a single Ag adatom on Al(111) under 3% of biaxial compression | r²SCAN+rVV10 | shortest distance to an Al atom at the transition state of the lowest-barrier hop 2.53 Å | height above the topmost atom of the clean surface at the saddle point of the lowest-barrier hop 2.00 Å | Bader charge at the transition state of the lowest-barrier hop -0.73 e | Hirshfeld spin moment (absolute value) of the diffusing adatom at the top of the lowest hopping barrier 0.00 Bohr magnetons